When neutral Rh_Zn (next to 4 Rh and 8 Zn) in Cu₂RhZn₅ (C2/m) (32-atom supercell, elemental reference states) is calculated with HSE06 hybrid DFT (remark: doubtful: it includes the strain energy of another functional's geometry), the formation energy E_f is -0.53 eV.

We ran SevenNet-l3i5 (machine-learned potential) on Sn_Ta in α-CTa₂ (P-3m1) (sublattice concentration 1/18) and found that its energy of substitution is 2.63 eV.

We ran HSE06+D3 on a sheet of Hf2S3Se (Pm) (4 layers) and found that its calculated Eg^dir is 1.663 eV.

We ran GGA-PBEsol on Zn_In in CuIn₂MnS₄ (I-42m) (sublattice concentration 1/8) and found that its N(E) within ~0.4 eV of EF is 0.299 states/eV per atom, its spin polarization near the Fermi level is -68.75 %, its net magnetic moment of the simulation cell (spin only) is 17.47 Bohr magnetons and its largest local magnetic moment (spin contribution) is 3.784 Bohr magnetons.

When Br₂I₄Sn₃ (P-3m1) is calculated with HSE06 hybrid DFT, the calculated largest spacing between adjacent energy levels near the Fermi level is 2.265 eV and the calculated E_gap (HOMO-LUMO) is 2.265 eV.

When the (010) facet of Ca₂O₄Zr (Pbam) (film thickness 19.6 Å) is calculated with MACE-MPA-0 (machine-learned potential), the surface energy γ is 1.09 J/m^2.

When a 2D sheet of AsAuTe (Pca2₁) (1-layer slab) is calculated with HSE06+D3, the calculated band-gap energy is 1.07 eV.

When AgAuNi₇PdSr₂ (P-6m2) is calculated with BEEF-vdW, the total magnetic moment per atom is 0.24 Bohr magnetons per atom.

When neutral V_Pb in monoclinic CoO₆Pb₂Te (C2/m) (30 atoms/cell) is calculated with HSE06 hybrid DFT, the calculated largest spacing between adjacent energy levels near the Fermi level is 0.855 eV, the calculated E_gap (HOMO-LUMO) is 0.572 eV, the net magnetic moment of the simulation cell (spin only) is 11 Bohr magnetons and the largest local magnetic moment (spin contribution) is 3.021 Bohr magnetons.

We ran B3PW91 on a neutral Cd vacancy (site 2 of 4) in Cd2ZnSSe2 (Pm) (48-atom cell) (remark: doubtful: the k-mesh, or the interpolation on it, may be too coarse) and found that its calculated largest spacing between adjacent energy levels near the Fermi level is 1.215 eV, its net magnetic moment of the simulation cell (spin only) is 2 Bohr magnetons and its largest local magnetic moment (spin contribution) is 0.293 Bohr magnetons.

When neutral Seᵢ in S₄Sc₈Se₃ (C2/m) (30-atom supercell, elemental reference states) is calculated with HSE06 hybrid DFT (remark: doubtful: it includes the strain energy of another functional's geometry), the formation energy E_f is -3.63 eV.

When AlInN₃Sc (P2/m) is calculated with r2SCAN+rVV10+SOC, the calculated largest spacing between adjacent energy levels near the Fermi level is 1.760 eV and the calculated E_gap (HOMO-LUMO) is 1.760 eV.